First-principles data

RPA@r2SCAN run on Be-Ti compound Be5Ti (space group P6/mmm, hexagonal) finished: energy of formation = -0.21 eV/atom
PBEsol run on CsVN2 (space group Fd-3m) finished: energy of formation = -0.86 eV/atom
RPA@PBEsol run on V-Rh compound VRh (space group P4/mmm, tetragonal) (remark: doubtful: it includes the strain energy of another functional's geometry) finished: energy of formation = -0.40 eV/atom
rVV10 run on H2ScBr5 (space group P1, triclinic) finished: energy of formation = -1.15 eV/atom
PBEsol run on InB3AsSb3 (space group P3m1) finished: energy of formation = 0.31 eV/atom
PBEsol run on Ca2Mg3CdSb4 (space group Cm) finished: energy of formation = -0.66 eV/atom
PBEsol run on CsScS2 (space group R-3m) finished: energy of formation = -1.75 eV/atom
PET-OMAD-S (machine-learned potential) run on TiTaNb2C2 (space group P3m1) finished: energy of formation = -0.62 eV/atom
WC run on Hf2TiSiC4 (space group P3m1, trigonal) finished: energy of formation = -0.12 eV/atom
r2SCAN run on Na2Fe2OS2 (space group I4/mmm, tetragonal) finished: energy of formation = -1.10 eV/atom
PBEsol run on AlB3N4 (space group P-4m2, tetragonal) finished: energy of formation = -1.14 eV/atom
LDA run on ordered Sn0.25Si0.75 (space group C2/m, monoclinic) finished: energy of formation = 0.11 eV/atom
r2SCAN run on Ti-Mo compound Ti2Mo (space group I4/mmm, tetragonal) finished: energy of formation = -0.05 eV/atom
PET-OMAD-S (machine-learned potential) run on In2SnTe3S2 (space group P1, triclinic) finished: energy of formation = -0.22 eV/atom
PBEsol run on Mg-Pd-Cu compound MgPd3Cu2 (space group P-3m1, trigonal) finished: energy of formation = -0.36 eV/atom
WC run on scheelite-type CaZnF4 finished: energy of formation = -3.38 eV/atom